CoAg, (11-20) film, about 8 Å thick, with Al for the outermost Ag; GGA-PBEsol; work function 4.3 eV
MoTaSe4 (Cm, monoclinic), 2D sheet, layer count 2; DFT-LDA; work function 5.7 eV
AlGa2InSb4 (R3m, rhombohedral), (11-20) surface, 6.6 Å thick layer; GGA-PBEsol (remark: doubtful); work function 4.7 eV
ZrHfSe2Te2 (Pm, monoclinic), 2D sheet, layer number N = 1; DFT-LDA; work function 5.1 eV
Fe2ThCSi (Cmcm, orthorhombic), (100) surface, 7.7 Å thick layer; r2SCAN meta-GGA (remark: doubtful); work function 4.1 eV
As (Cmce), sheet, 3 layers; DFT-LDA; work function 4.4 eV [experiment: As (R-3m): work function 3.75 eV (photoelectric)]
ZrTiSi2, (100) film, about 7 Å thick (on the ordered crystal's own axes), with Ta for the outermost Ti; GGA-PBEsol; work function 3.9 eV
Sc, (111) film, about 8 Å thick, with Zr for the outermost Sc; DFT-LDA; work function 4.6 eV
MoWSi4 (C2/m, monoclinic), (100) surface, 3.9 Å thick layer; GGA-PBE; work function 4.5 eV
GaInTe2, Pb_Ga center in a sheet, substitution level 1/9; PBEsol+D3; work function 4.6 eV
tantalum nitride, thin (11-20)-oriented layer, roughly 10 Å in thickness, outermost Ta sites occupied by W; r2SCAN meta-GGA; work function 4.9 eV
SnCo2V (Fm-3m, cubic), (110) surface, 4.2 Å thick layer; GGA-PBEsol; work function 4.7 eV